First-principles data

Compound; Space group; System; Functional; Remark; Result
orthorhombic Ta2TiCr3P3; Amm2; -; rMS-RPBEl; -; volume 13.0 A^3/atom
orthorhombic Ir2S3; Pbcn; substitutional lead on the iridium site, 1-in-16 replacement; MS0; doubtful: it includes the strain energy of another functional's geometry; substitution energy E_sub 2.42 eV
CaCuIn2; Cmcm; (010) surface, 16.0 Å film; vdW-DF3-opt1; doubtful: it includes the strain energy of another functional's geometry; surface formation energy 0.77 J m-2
orthorhombic MnCo3PtNi3; Pmm2; substitutional palladium on the platinum site, 1-in-4 replacement; DFT-r2SCAN; -; substitution energy E_sub 0.52 eV
tetragonal DyNi2Ge2; I4/mmm; -; DFT-HSE06; -; "N(E) within ~0.2 eV of E_F 0.438 states/eV per atom; spin polarisation near the Fermi level -8.06 %; maximum atom-resolved spin moment 5.066 μB"
BaPd2Ga; P63/mmc; -; DFT-PBEsol; -; volume 22.9 A^3/atom
La2Al2Se; -; (11-20)-oriented film, film thickness ~9 Å, plane indexed on the ordered lattice, Y replacing the outermost La atoms; DFT-r2SCAN; -; N(E) within ~0.2 eV of E_F 0.585 states/eV per atom
tetragonal MnCoZn2; I4/mmm; -; DFT-PBEsol; -; "N(E) within ~0.2 eV of E_F 0.554 states/eV per atom; mean magnitude of the group velocity on the Fermi surface 4.199 10⁵ m/s; spin polarisation near the Fermi level -37.65 %; maximum atom-resolved spin moment 3.207 μB"